With HSE06, we obtain for InGeTe3 (P-31m) a computed bandgap energy of 0.92 eV.
Calculations on the (001) surface of Tl2HgBr4 (C2/m) (14.8 Å film) with HSE06 yield a computed bandgap energy of 3.18 eV.
Calculations on Rb2CdO2(010) surface (Pbcn) (slab thickness = 9.5 Å) with HSEsol yield a computed bandgap energy of 1.98 eV.
With HSE06, we obtain for Na2Cu2ZrS4(010) surface (C2/m) (slab thickness = 3.7 Å) a computed bandgap energy of 3.22 eV.